- W at the [1-100](11-23) STGB in hcp Ru (tilt axis [1-100], boundary plane (11-23)), on a Ru site at a distance of 2.6 Å from the grain boundary plane, 1 solute atom per 0.83 nm² of boundary: r2SCAN (remark: this method missed its lab check) energy change on moving the solute from a substitutional site in bulk Ru to the segregation site -0.05 eV